First-principles data

formula, space group, system, theory, remark, result
MgCd2SSe2, "Immm, orthorhombic", -, r²SCAN, -, hole mass (harmonic mean over directions) 0.498 m_e
MgPd2Ag, Fm-3m, -, DFT-LDA, -, formation energy -0.45 eV/atom
BeZnGe2Sb4, "I-4, tetragonal", -, r²SCAN, doubtful, electron effective mass 0.18 m_e
CaRuO4, "I41/a, tetragonal", -, optB88-vdW, -, largest spin moment on one atom 0.965 μB
CsAg2RhF6, "R-3, rhombohedral", -, r²SCAN, -, static dielectric constant 6.4
AlPd2Ga, "Cmcm, orthorhombic", -, HSEsol, -, density of states within about 0.2 eV of the Fermi level 0.240 states/eV per atom
TiRu4Zn2Ge, "P4/mmm, tetragonal", -, AM05, -, density of states within about 0.2 eV of the Fermi level 0.919 states/eV per atom
MgYPd4, "F-43m, cubic", -, r²SCAN, -, volume 17.7 Å³/atom
ZrSi2-type HfSi2, -, at 4 GPa, MACE-MPA-0 (machine-learned potential), without LO-TO splitting, highest zone-center phonon 414 cm-1
NbZr2TiN4, "Pmm2, orthorhombic", -, SevenNet-l3i5 (machine-learned potential), -, lowest optical phonon at the zone centre (negative if imaginary) 149.7 cm⁻¹
YMnCo4, F-43m, -, GGA-PBEsol, -, volume 13.3 Å³/atom
CrRu3, "Pm-3m, cubic", -, GGA-PBEsol, -, density of states within about 0.4 eV of the Fermi level 1.149 states/eV per atom; highest zone-centre vibration of the computed cell 264.3 cm⁻¹